DFT results

Crystal; Functional; Result
TaS₂(0001) (P6₃/mmc)/MgPSe₃(0001) (R3̄) junction; r2SCAN+rVV10; "closest atomic contact across the interface 3.46 Å; potential step due to the interface dipole 0.17 eV"
HgCdTe (Hg fraction 0.125)/MgSeTe (Te fraction 0.75) heterojunction (substrate: CdTe(001)); HSE06 + SOC; "Ec(MgSe₀.₂₅Te₀.₇₅) - Ec(Hg₀.₁₂₅Cd₀.₈₇₅Te) 0.975 eV; Ev(Hg₀.₁₂₅Cd₀.₈₇₅Te) - Ev(MgSe₀.₂₅Te₀.₇₅) 0.701 eV; calculated band gap of Hg₀.₁₂₅Cd₀.₈₇₅Te 1.013 eV; calculated band gap of MgSe₀.₂₅Te₀.₇₅ 2.689 eV"